Crystal & Case & Method & Remark & Result \\
\hline
a-InGaZnO (In:Ga:Zn = 3:2:1) & O atom (bonded to 3 In and 1 Ga; 2.95 Å from the defect) at interstitial H (charge -1; as H on metal; nearest metals In at 1.8 Å, Ga at 2.5 Å, Zn at 2.7 Å, In at 3.0 Å and Ga at 3.1 Å) & r²SCAN & such values missed their lab check; a learned potential made the glass; usually not the lowest form at this charge & NQCC C_Q for ¹⁷O 1.96 MHz; asymmetry parameter of the nuclear quadrupole interaction 0.46 \\
a-InZnO (In:Zn = 5:1) & O atom (bonded to 3 In and 1 Zn; 3.24 Å from the defect) at an O vacancy holding two H (charge +2; as one H on metal and a hydroxyl; the missing O was bonded to 3 In; nearest metals In at 2.0 Å, In at 2.3 Å, In at 2.7 Å, Zn at 2.8 Å and In at 3.5 Å) & HSE06 on r²SCAN geometries & such values missed their lab check; a learned potential made the glass & NQCC C_Q for ¹⁷O -2.82 MHz \\
a-InGaZnO (In:Ga:Zn = 1:4:1) & O atom (bonded to 1 In, 2 Ga and 1 Zn at 1.85 to 2.24 Å), defect-free, quenched sample 3 & r²SCAN & such values missed their lab check; a learned potential made the glass & NQCC C_Q for ¹⁷O -2.00 MHz; asymmetry parameter of the nuclear quadrupole interaction 0.89 \\
a-GaZnO (Ga:Zn = 5:1) & O atom (bonded to 3 Ga at 1.85 to 1.91 Å) (the higher in coupling of 2 such), defect-free, quenched sample 5 & HSE06 on r²SCAN geometries & such values missed their lab check; a learned potential made the glass & NQCC C_Q for ¹⁷O 6.48 MHz \\
a-InGaZnO (In:Ga:Zn = 2:1:3) & O atom (bonded to 2 In and 2 Zn at 1.99 to 2.18 Å) (the higher in coupling of 2 such), defect-free, quenched sample 4 & HSE06 on r²SCAN geometries & such values missed their lab check; a learned potential made the glass & NQCC C_Q for ¹⁷O 3.23 MHz \\
amorphous InGaZnO4 & O atom (bonded to 2 In and 2 Zn; 3.71 Å from the defect) at an O vacancy with one H 2.7 Å away (charge -1; as H on metal; the missing O was bonded to 1 In and 2 Zn; the metals nearest to the vacant site are Zn at 1.2 Å, Zn at 1.8 Å, In at 2.3 Å, Ga at 2.9 Å and Ga at 2.9 Å) & HSE06 on r²SCAN geometries & such values missed their lab check; a learned potential made the glass; metals trap two of the electrons, and in HSE06 such forms are almost never as stable as charge +1 & NQCC C_Q for ¹⁷O -3.34 MHz \\
amorphous In-Ga-Zn oxide (In:Ga:Zn = 1:1:2) & O atom (bonded to 2 In and 1 Zn; 2.55 Å from the defect) at an O vacancy holding two H (charge 0; as two H on metals; the missing O was bonded to 2 In and 2 Zn; nearest metals Zn at 1.8 Å, In at 2.2 Å, In at 2.4 Å, Zn at 2.6 Å and Ga at 3.3 Å) & r²SCAN & such values missed their lab check; a learned potential made the glass & NQCC C_Q for ¹⁷O 3.90 MHz; asymmetry parameter of the nuclear quadrupole interaction 0.11 \\
a-InGaZnO (In:Ga:Zn = 3:1:1) & O atom (bonded to 4 In; 2.91 Å from the defect) at an O vacancy with one H 3.9 Å away (charge +1; as H on metal; the missing O was bonded to 1 In and 3 Zn; the metals nearest to the vacant site are Zn at 2.0 Å, Zn at 2.1 Å, Zn at 2.4 Å, In at 2.5 Å and In at 3.0 Å) & r²SCAN & such values missed their lab check; a learned potential made the glass & NQCC C_Q for ¹⁷O 3.26 MHz; asymmetry parameter of the nuclear quadrupole interaction 0.86 \\
amorphous In-Zn oxide (In:Zn = 1:2) & O atom (bonded to 2 In and 2 Zn at 1.97 to 2.25 Å) (the lower in coupling of 2 such), defect-free, quenched sample 4 & r²SCAN & such values missed their lab check; a learned potential made the glass & NQCC C_Q for ¹⁷O -3.27 MHz; asymmetry parameter of the nuclear quadrupole interaction 0.84 \\
amorphous In-Ga-Zn oxide (In:Ga:Zn = 1:2:1) & O atom (bonded to 1 In and 2 Ga; to 1 In, 2 Ga and 1 Zn without the defect; 2.12 Å from the defect) at an O vacancy holding one H (charge +1; as H on metal; the missing O was bonded to 1 In and 2 Ga; nearest metals Ga at 1.8 Å, Ga at 2.2 Å, In at 3.3 Å, In at 3.4 Å and Ga at 3.5 Å) & HSE06 on r²SCAN geometries & such values missed their lab check; a learned potential made the glass & NQCC C_Q for ¹⁷O -4.09 MHz \\
a-InGaZnO (In:Ga:Zn = 5:1:6) & O atom (bonded to 2 In and 2 Zn; 2.53 Å from the defect) at an O vacancy holding one H (charge -1; as H on metal; the missing O was bonded to 3 In and 1 Zn; nearest metals Zn at 1.7 Å, In at 1.9 Å, In at 2.7 Å, Zn at 3.1 Å and In at 3.2 Å) & HSE06 on r²SCAN geometries & such values missed their lab check; a learned potential made the glass; metals trap two of the electrons, and in HSE06 such forms are almost never as stable as charge +1 & NQCC C_Q for ¹⁷O 2.29 MHz \\
a-InGaZnO (In:Ga:Zn = 4:1:1) & O atom (neighbours Ga at 1.85 Å (which has 5 O), In at 2.17 Å (6 O), In at 2.23 Å (7 O), Zn at 2.46 Å (5 O); 2.44 Å from the defect) at interstitial H (charge -1; as H on metal; nearest metals Zn at 1.6 Å, In at 1.9 Å, Ga at 2.8 Å, In at 2.9 Å and Ga at 3.0 Å) & HSE06 on r²SCAN geometries & such values missed their lab check; a learned potential made the glass; usually not the lowest form at this charge; includes a lasting rearrangement of the glass & NQCC C_Q for ¹⁷O 3.85 MHz; asymmetry parameter of the nuclear quadrupole interaction 0.10 \\
a-InGaZnO (In:Ga:Zn = 1:1:4) & O atom (bonded to 2 In and 2 Zn; 2.77 Å from the defect) at an O vacancy holding two H (charge 0; as two H on metals; the missing O was bonded to 2 In and 2 Zn; nearest metals In at 2.0 Å, Zn at 2.1 Å, Zn at 2.2 Å, In at 2.9 Å and Ga at 3.1 Å) & LAK on r²SCAN geometries & such values missed their lab check; a learned potential made the glass & NQCC C_Q for ¹⁷O 2.63 MHz \\
amorphous In2O3 & O atom (bonded to 4 In at 2.11 to 2.24 Å), defect-free, quenched sample 7 & r²SCAN & such values missed their lab check; a learned potential made the glass & NQCC C_Q for ¹⁷O -1.37 MHz; asymmetry parameter of the nuclear quadrupole interaction 0.81 \\
a-InGaZnO (In:Ga:Zn = 5:1:3) & O atom (of a hydroxyl; neighbours In at 2.18 Å (which has 5 O), In at 2.20 Å (6 O), Zn at 2.38 Å (5 O); H at 0.998 Å; 1.0 Å from the defect) at interstitial H (charge +1; as a hydroxyl; nearest metals Zn at 2.4 Å, Ga at 2.4 Å, In at 2.4 Å, In at 2.5 Å and Zn at 2.6 Å) & HSE06 on r²SCAN geometries & such values missed their lab check; a learned potential made the glass & NQCC C_Q for ¹⁷O -3.96 MHz; asymmetry parameter of the nuclear quadrupole interaction 0.73 \\
amorphous Ga-Zn oxide (Ga:Zn = 1:2) & O atom (bonded to 1 Ga and 3 Zn at 1.84 to 2.07 Å), defect-free, quenched sample 7 & HSE06 on r²SCAN geometries & such values missed their lab check; a learned potential made the glass & NQCC C_Q for ¹⁷O 2.84 MHz \\
a-InGaZnO (In:Ga:Zn = 2:3:1) & O atom (of a hydroxyl; neighbours Zn at 1.88 Å (which has 4 O), In at 2.11 Å (6 O); H at 0.980 Å; 0.98 Å from the defect) at interstitial H (charge -1; as a hydroxyl; nearest metals Zn at 2.3 Å, Ga at 2.5 Å, In at 2.7 Å, In at 3.0 Å and Ga at 3.1 Å) & HSE06 on r²SCAN geometries & such values missed their lab check; a learned potential made the glass; it may ionize in a larger cell; metals trap two of the electrons, and in HSE06 such forms are almost never as stable as charge +1; includes a lasting rearrangement of the glass; the sign means little, as η is near 1 & NQCC C_Q for ¹⁷O 5.68 MHz; asymmetry parameter of the nuclear quadrupole interaction 0.90 \\
a-InGaO (In:Ga = 1:5) & O atom (bonded to 3 Ga; 3.12 Å from the defect) at an O vacancy (charge 0; the missing O was bonded to 3 Ga; nearest metals Ga at 1.4 Å, Ga at 1.8 Å, Ga at 2.2 Å, Ga at 3.4 Å and Ga at 3.4 Å) & HSE06 on r²SCAN geometries & such values missed their lab check; a learned potential made the glass & NQCC C_Q for ¹⁷O 5.02 MHz \\
a-InGaO (In:Ga = 1:2) & O atom (bonded to 3 Ga; 3.18 Å from the defect) at an O vacancy with two H 3.5 and 4.1 Å away (charge 0; as two H on metals; the missing O was bonded to 1 In and 2 Ga; the metals nearest to the vacant site are Ga at 2.0 Å, In at 2.0 Å, Ga at 2.3 Å, In at 3.0 Å and In at 3.5 Å) & r²SCAN & such values missed their lab check; a learned potential made the glass & NQCC C_Q for ¹⁷O 6.38 MHz; asymmetry parameter of the nuclear quadrupole interaction 0.22 \\
amorphous In-Ga oxide (In:Ga = 3:1) & O atom (bonded to 4 In; 2.63 Å from the defect) at an O vacancy (charge +2; the missing O was bonded to 3 In and 1 Ga; nearest metals In at 2.2 Å, Ga at 2.2 Å, In at 2.3 Å, In at 2.5 Å and In at 3.3 Å) & r²SCAN & such values missed their lab check; a learned potential made the glass; the structure isn't a minimum in HSE06 & NQCC C_Q for ¹⁷O 2.19 MHz; asymmetry parameter of the nuclear quadrupole interaction 0.81 \\
a-InGaZnO (In:Ga:Zn = 2:1:2) & O atom (bonded to 2 In, 1 Ga and 1 Zn; 2.76 Å from the defect) at interstitial H (charge -1; as a hydroxyl; nearest metals Zn at 2.6 Å, Zn at 2.7 Å, In at 2.7 Å, Ga at 3.0 Å and Zn at 3.2 Å) & HSE06 on r²SCAN geometries & such values missed their lab check; a learned potential made the glass; it may ionize in a larger cell; metals trap two of the electrons, and in HSE06 such forms are almost never as stable as charge +1; includes a lasting rearrangement of the glass & NQCC C_Q for ¹⁷O 2.38 MHz \\
a-InGaO (In:Ga = 2:1) & O atom (bonded to 3 In and 1 Ga at 1.89 to 2.32 Å), defect-free, quenched sample 3 & HSE06 on r²SCAN geometries & such values missed their lab check; a learned potential made the glass & NQCC C_Q for ¹⁷O 2.63 MHz \\
a-InZnO (In:Zn = 2:1) & O atom (bonded to 3 In and 1 Zn; 2.53 Å from the defect) at interstitial H (charge -1; as a hydroxyl; nearest metals In at 2.2 Å, In at 2.5 Å, Zn at 2.5 Å, In at 2.9 Å and Zn at 3.2 Å) & r²SCAN & such values missed their lab check; a learned potential made the glass; it may ionize in a larger cell; metals trap two of the electrons, and in HSE06 such forms are almost never as stable as charge +1 & NQCC C_Q for ¹⁷O -2.69 MHz; asymmetry parameter of the nuclear quadrupole interaction 0.78 \\
a-InGaZnO (In:Ga:Zn = 1:3:2) & O atom (bonded to 1 Ga and 2 Zn; 3.98 Å from the defect) at an O vacancy (charge 0; the missing O was bonded to 2 Ga and 1 Zn; nearest metals Ga at 1.5 Å, Ga at 1.6 Å, Zn at 1.9 Å, Ga at 3.5 Å and Zn at 3.5 Å) & LAK on r²SCAN geometries & such values missed their lab check; a learned potential made the glass & NQCC C_Q for ¹⁷O -2.93 MHz \\
a-InGaZnO (In:Ga:Zn = 4:2:3) & O atom (bonded to 2 In and 2 Zn; 2.99 Å from the defect) at an O vacancy holding one H (charge -1; as H on metal; the missing O was bonded to 2 In and 2 Zn; nearest metals In at 1.7 Å, In at 2.1 Å, Zn at 2.3 Å, Zn at 2.3 Å and In at 3.2 Å) & r²SCAN & such values missed their lab check; a learned potential made the glass; metals trap two of the electrons, and in HSE06 such forms are almost never as stable as charge +1 & NQCC C_Q for ¹⁷O -0.77 MHz; asymmetry parameter of the nuclear quadrupole interaction 0.23 \\
a-GaZnO (Ga:Zn = 1:5) & O atom (bonded to 1 Ga and 3 Zn; 2.77 Å from the defect) at an O vacancy holding two H (charge +2; as one H on metal and a hydroxyl; the missing O was bonded to 2 Ga and 1 Zn; nearest metals Ga at 1.7 Å, Zn at 2.0 Å, Ga at 2.9 Å, Zn at 3.0 Å and Ga at 3.3 Å) & LAK on r²SCAN geometries & such values missed their lab check; a learned potential made the glass; the sign means little, as η is near 1 & NQCC C_Q for ¹⁷O -2.00 MHz \\
a-GaZnO (Ga:Zn = 2:1) & O atom (bonded to 2 Ga and 2 Zn; 3.30 Å from the defect) at interstitial H (charge +1; as a hydroxyl; nearest metals Ga at 2.4 Å, Ga at 2.5 Å, Zn at 2.5 Å, Ga at 2.6 Å and Ga at 3.4 Å) & LAK on r²SCAN geometries & such values missed their lab check; a learned potential made the glass; includes a lasting rearrangement of the glass & NQCC C_Q for ¹⁷O 3.00 MHz \\
a-InGaZnO (In:Ga:Zn = 10:1:1) & O atom (bonded to 4 In; 3.53 Å from the defect) at interstitial H (charge +1; as a hydroxyl; nearest metals In at 2.6 Å, Ga at 2.7 Å, In at 2.7 Å, In at 3.3 Å and In at 3.4 Å) & r²SCAN & such values missed their lab check; a learned potential made the glass; includes a lasting rearrangement of the glass & NQCC C_Q for ¹⁷O -2.67 MHz; asymmetry parameter of the nuclear quadrupole interaction 0.56 \\
amorphous Ga2O3 & O atom (bonded to 3 Ga; 3.18 Å from the defect) at interstitial H (charge -1; as a hydroxyl; nearest metals Ga at 2.5 Å, Ga at 2.5 Å, Ga at 2.7 Å, Ga at 3.2 Å and Ga at 3.2 Å) & r²SCAN & such values missed their lab check; a learned potential made the glass; metals trap two of the electrons & NQCC C_Q for ¹⁷O 4.92 MHz; asymmetry parameter of the nuclear quadrupole interaction 0.77 \\
a-InZnO (In:Zn = 1:5) & O atom (bonded to 1 In and 3 Zn; to 2 In and 2 Zn without the defect; 2.80 Å from the defect) at an O vacancy holding one H (charge -1; as H on metal; the missing O was bonded to 2 In and 1 Zn; nearest metals In at 1.7 Å, Zn at 1.8 Å, In at 2.6 Å, Zn at 2.8 Å and In at 3.0 Å) & HSE06 on r²SCAN geometries & such values missed their lab check; a learned potential made the glass; it may ionize in a larger cell; metals trap two of the electrons, and in HSE06 such forms are almost never as stable as charge +1 & NQCC C_Q for ¹⁷O 2.26 MHz \\
a-InZnO (In:Zn = 1:3) & O atom (bonded to 4 Zn at 1.93 to 2.18 Å), defect-free, quenched sample 5 & r²SCAN & such values missed their lab check; a learned potential made the glass; the sign means little, as η is near 1 & NQCC C_Q for ¹⁷O -2.72 MHz; asymmetry parameter of the nuclear quadrupole interaction 0.99 \\
amorphous In-Ga-Zn oxide (In:Ga:Zn = 1:3:6) & O atom (bonded to 1 Ga and 3 Zn; 2.79 Å from the defect) at an O vacancy holding one H (charge -1; as H on metal; the missing O was bonded to 1 In, 1 Ga and 2 Zn; nearest metals Zn at 1.9 Å, Zn at 2.0 Å, Ga at 2.0 Å, In at 2.2 Å and Zn at 2.8 Å) & LAK on r²SCAN geometries & such values missed their lab check; a learned potential made the glass; it may ionize in a larger cell; metals trap two of the electrons, and in HSE06 such forms are almost never as stable as charge +1 & NQCC C_Q for ¹⁷O 3.09 MHz \\